Calculated properties

Task: estimate the harmonic transition-state theory on RPBE//rev-vdW-DF2 result for the dissociation step *SiH(CH$_3$)$_3$ → *SiH(CH$_3$)$_2$ + *CH$_3$ on O/Ru(0001) with 9.8 O atoms per nm² already on the surface (lateral cell area: 1.02 nm²) (remark: the barrier may be too high, as the path starts above the reactants' lowest state; the layer rearranges into a higher form than its reference, and a lower one may exist; any barrier to entering the layer is left out; DFT didn't follow the whole path; may be too fast, as any rise to the separated fragments isn't counted).
Answer: log10 of the reactive sticking probability at 300 °C, assuming no blocking by the layer -21.4

Q: What does harmonic transition-state theory on rev-vdW-DF2 give for the SiH$_3$N(CH$_3$)$_2$* → SiH$_2$N(CH$_3$)$_2$* + H* step on Si-terminated CoSi$_2$(111) at an acetylacetonate (acac) precoverage of 3.4 nm⁻² (1.49 nm² cell, acac: acetylacetonate) (remark: this method missed its lab check on clean surfaces' barriers; the layer has a lower arrangement that the search missed; the surface itself rearranges; counts from the reactant's rearranged layer; the top may be too high, as its layer is in a higher form than the reactant's; may be too fast, as any rise to the separated fragments isn't counted)?
A: The log10 of the reactive sticking probability at 300 °C, assuming no blocking by the layer is -14.3.

Q: What does harmonic transition-state theory on r2SCAN+rVV10//rev-vdW-DF2 give for the reaction TiCpCl3* → Ti(cyclo[CCHCHCHCH])Cl3* + H* on Al-terminated γ-TiAl(110) precovered with 6.6 H per nm² (lateral cell area: 1.37 nm²) (remark: the same calculation in rev-vdW-DF2 missed its lab check on clean surfaces' barriers; the layer has a lower arrangement that the search missed; the energy of spin polarization is rev-vdW-DF2's; counts from the reactant's rearranged layer; the top may be too high, as its layer is in a higher form than the reactant's; the slab's lower magnetic state isn't used; may be too fast, as any rise to the separated fragments isn't counted)?
A: The log10 of the reactive sticking probability at 300 °C, assuming no blocking by the layer is -0.3.

Q: What does harmonic transition-state theory on optB88-vdW//rev-vdW-DF2 give for (CH3)2NNH2(ads) → CH3N(CH2)NH2(ads) + H(ads) on acetylacetonate-covered Rh(111) (1.9 ligands/nm²) (1.57 nm² cell, acac: acetylacetonate) (remark: the same calculation in rev-vdW-DF2 missed its lab check on clean surfaces' barriers; the barrier may be too high, as the path starts above the reactants' lowest state; any barrier to entering the layer is left out; may be too fast, as any rise to the separated fragments isn't counted)?
A: The log10 of the reactive sticking probability at 300 °C, assuming no blocking by the layer is 0.0.

Task: estimate the harmonic transition-state theory on optB88-vdW//rev-vdW-DF2 result for the decomposition of SiHCl$_3$* to SiHCl$_2$* + Cl* on the Ni/Si termination of NiSi(111) in the presence of preadsorbed nickel (7.8 atoms/nm²) (lateral cell area: 1.16 nm²) (remark: the same calculation in rev-vdW-DF2 missed its lab check on clean surfaces' barriers; only an estimate, as no saddle converged).
Answer: log10 of the fraction of gas-phase collisions with the surface that lead to reaction at 300 °C 0.0

Task: estimate the harmonic transition-state theory on RPBE//rev-vdW-DF2 result for the reaction Mo(PF$_3$)$_6$* → Mo(PF$_3$)$_5$* + PF$_3$* on Si-terminated tetragonal MoSi$_2$(112) precovered with 3.6 I per nm² (lateral cell area: 1.65 nm²) (remark: the surface itself rearranges; only an estimate, as no saddle converged; may be too fast, as any rise to the separated fragments isn't counted).
Answer: log10 of the reactive sticking probability at 300 °C, assuming no blocking by the layer -56.9

Q: What does harmonic transition-state theory on RPBE//rev-vdW-DF2 give for the reaction Cu(hfac)(vtms)* → Cu(vtms)* + hfac* on Al-terminated θ-CuAl2(001) precovered with 13.7 H per nm² (1.83 nm² cell, hfac: hexafluoroacetylacetonate, vtms: vinyltrimethylsilane, SiC5H12) (remark: the surface itself rearranges; the layer rearranges into a higher form than its reference, and a lower one may exist; may include a further rebuilding of the surface; may be too fast, as any rise to the separated fragments isn't counted)?
A: The log10 of the reactive sticking probability at 300 °C, assuming no blocking by the layer is -6.4.

Task: estimate the harmonic transition-state theory on optB88-vdW//rev-vdW-DF2 result for *HCHO → *HCO + *H on Mo(110) predosed with fluorine to 10.7 atoms nm⁻² (lateral cell area: 1.12 nm²) (remark: the same calculation in rev-vdW-DF2 missed its lab check on clean surfaces' barriers; the layer has a lower arrangement that the search missed; the layer rearranges into a higher form than its reference, and a lower one may exist; any barrier to entering the layer is left out).
Answer: log10 of the reactive sticking probability at 300 °C, assuming no blocking by the layer 0.0

Task: estimate the harmonic transition-state theory on optB88-vdW//rev-vdW-DF2 result for the elementary step chd* → cyclo[CH$_2$CHCHCHCHCH]* + H* on Ir(111) with coadsorbed CH$_2$CHCH$_2$ at 2.9 per nm² (1.03 nm² cell, chd: 1,3-cyclohexadiene) (remark: the same calculation in rev-vdW-DF2 missed its lab check on clean surfaces' barriers; the layer rearranges into a higher form than its reference, and a lower one may exist; any barrier to entering the layer is left out; may be too fast, as any rise to the separated fragments isn't counted).
Answer: log10 of the reactive sticking probability at 300 °C, assuming no blocking by the layer 0.0

Task: estimate the harmonic transition-state theory on optB88-vdW//rev-vdW-DF2 result for the dissociation of Co(CH$_2$CHCH$_2$)(CO)$_3$* into Co(CO)$_3$* and CH$_2$CHCH$_2$* on the Co/Si-terminated CoSi(100) surface precovered with 14.1 Si atoms per nm² (lateral cell area: 1.56 nm²) (remark: the same calculation in rev-vdW-DF2 missed its lab check on clean surfaces' barriers; the barrier may be far too high, as the path may not begin at the reactant's lowest pose; the surface itself rearranges; DFT didn't follow the whole path; may be too fast, as any rise to the separated fragments isn't counted).
Answer: log10 of the fraction of gas-phase collisions with the surface that lead to reaction at 300 °C -5.1

Q: What does harmonic transition-state theory on r2SCAN+rVV10//rev-vdW-DF2 give for SiH$_3$N(CH$_3$)$_2$* → SiH$_2$N(CH$_3$)$_2$* + H* on Cl-precovered, Si-terminated tetragonal WSi$_2$(112) (8.0 Cl/nm²) (lateral cell area: 1.24 nm²) (remark: the same calculation in rev-vdW-DF2 missed its lab check on clean surfaces' barriers; the layer has a lower arrangement that the search missed; the surface itself rearranges; may include a further rebuilding of the surface; may be too fast, as any rise to the separated fragments isn't counted)?
A: The log10 of the reactive sticking probability at 300 °C, assuming no blocking by the layer is -15.2.

Task: estimate the harmonic transition-state theory on RPBE//rev-vdW-DF2 result for Br loss from adsorbed ScBr$_3$ to give ScBr$_2$* and Br* on the Al/Sc termination of Al$_3$Sc(111) in the presence of preadsorbed Sc (10.3 atoms nm⁻²) (lateral cell area: 1.16 nm²) (remark: may be too fast, as any rise to the separated fragments isn't counted).
Answer: log10 of the fraction of gas-phase collisions with the surface that lead to reaction at 300 °C 0.0

Task: estimate the harmonic transition-state theory on r2SCAN+rVV10//rev-vdW-DF2 result for the reaction RuCl2(CO)3* → RuCl2(CO)2* + CO* on Al-terminated RuAl(100) precovered with 1.9 CH3CH(CH2)CH3 per nm² (A = 1.07 nm²) (remark: the same calculation in rev-vdW-DF2 missed its lab check on clean surfaces' barriers; may be too fast, as any rise to the separated fragments isn't counted).
Answer: log10 of the reactive sticking probability at 300 °C, assuming no blocking by the layer 0.0